Computed values

We ran r2SCAN meta-GGA on Mn-doped Σ11 (113)[1-10] symmetric tilt grain boundary in fcc Ir (one impurity atom per 0.86 nm²) (remark: not checked against measurements) and found that its free-surface segregation energy from a substitutional site in bulk Ir (negative if bound) (solute at its most stable site on either fracture surface) is -0.57 eV.